PBE0-D3(BJ) gives the gas-phase reaction SiH3I → SiH3 + I a Si-I bond length to the leaving ligand in the reactant of 2.440 Å, a total Wiberg-Mayer bond order to the dissociating ligand of 1.01, a k_rel (relaxed force constant) of the bond undergoing dissociation of 189 N/m, a q_Bader(leaving ligand) in the reactant of -0.62 e and a bond snapping energy (electronic, unrelaxed fragments) of 338 kJ mol⁻¹. PBE0-D3(BJ) predicts that the gas-phase reaction SiMe3I → SiMe3 + I has a Si-I bond length to the leaving ligand in the reactant of 2.475 Å, a total Wiberg-Mayer bond order to the dissociating ligand of 0.91, a k_rel (relaxed force constant) of the bond undergoing dissociation of 164 N/m, a q_Bader(leaving ligand) in the reactant of -0.66 e and a bond snapping energy (electronic, unrelaxed fragments) of 370 kJ mol⁻¹.